{"compound": "KZnP", "space_group": "P63/mmc", "method": "r2SCAN+rVV10", "density [g/cm³]": 3.16, "energy above competing phases [meV/atom]": -103, "cohesive energy [eV/atom]": 2.63}
{"compound": "Tl3NbS4", "space_group": "I-43m", "method": "r2SCAN+rVV10", "density [g/cm³]": 6.22, "energy above competing phases [meV/atom]": -38, "cohesive energy [eV/atom]": 4.04}